Formula  Space group  Functional  Shear modulus (Hill average) [GPa]  Young's modulus (Hill average) [GPa]  Elastic constant C11 [GPa]  Elastic constant C12 [GPa]  Elastic constant C13 [GPa]  Elastic constant C33 [GPa]
SrCoRuGe2  I-4m2  MACE-MPA-0 (machine-learned potential)  45.02  113.0  142.7  48.57  53.85  101.1